First-principles data

amorphous In-Ga-Zn oxide (In:Ga:Zn = 3:1:1), O atom (bonded to 2 In and 2 Ga; to 1 In and 3 Ga without the defect; 3.01 Å from the defect) at interstitial H (charge -1; as a hydroxyl; nearest metals Ga at 2.5 Å, In at 2.6 Å, In at 2.6 Å, Ga at 2.6 Å and In at 3.1 Å); r²SCAN (remark: not checked against measurements; a learned potential made the glass; metals trap two of the electrons, and in HSE06 such forms are almost never as stable as charge +1; without the cell's charged background, about 0.2 eV higher per unit of positive charge; with the core hole its sign may differ); ΔE_B(O 1s, initial state) with respect to the pristine-film O average: 0.36 eV; initial-state contribution to the O 1s binding energy shift, referenced to the same atom with no defect present: 0.50 eV
hydroxylated α-Al2O3(0001) with 15.3 bridging OH per nm², one impact of a neutral 25 eV Ar atom, incident along the surface normal, on a trajectory passing 1.44 Å from the H atom 0.8 Å above the top and 0.95 Å from the O atom at the top, substrate at 0 K, depth measured down from the topmost host atom, negative above it; r2SCAN molecular dynamics (remark: one trajectory, not a mean); projectile depth d(t = 37.4 fs): -0.25 Å; projectile depth d(t = 52.4 fs): 0.35 Å; projectile depth d(t = 128 fs): 0.21 Å; projectile depth d(t = 168.7 fs): -1.02 Å; projectile depth d(t = 197 fs): -2.23 Å; projectile depth d(t = 224.6 fs): -3.52 Å
Ni2Al3 in P-3m1, N(i) diffusion, fastest direction, in the (001) plane, at 1 bar N2, assuming a dilute solution and no compound formation; RPBE + harmonic transition-state theory on rescaled r2SCAN geometries and vibrations (remark: not checked against measurements; the lowest interstitial has a host atom off its site, which may take a high barrier to reach; in the undisturbed crystal it would dissolve less, bind to vacancies more strongly and perhaps move faster; the barrier within one plane is at rougher settings; one hop wasn't confirmed by a DFT saddle, so a barrier may be higher; reaching this path from the most stable site may cost more); base-10 logarithm of the permeability in atoms per meter per second at 100 °C: -4.8; base-10 logarithm of the permeability in atoms per meter per second at 400 °C: 5.1; base-10 logarithm of the permeability in atoms per meter per second at 800 °C: 9.7
clean Ni(111), etch step SF6(g) → 3 F (each on 1 Ni) + SF3 (near the surface, with no covalent bond to it), where the SF3 is held as a cation (SF6 breaking its S-F bond), cell area 0.83 nm²; r2SCAN+rVV10; Bader charge of the reacting Ni at the TS: 0.10 e; Bader charge of the reacting S at the TS: 3.38 e; Bader charge of the reacting F at the TS: -0.61 e